PbTi4(PO4)6 [R-3] was studied in r2SCAN, where its average net Bader charge per Pb atom equals 1.57 e, its average net Bader charge per Ti atom equals 2.47 e, its average net Bader charge per P atom equals 3.91 e and its average net Bader charge per O atom equals -1.46 e.